DFT results

Calculations on Ca3Al2O6 (R-3) with HSE06 yield a computed band gap E_g of 4.9 eV.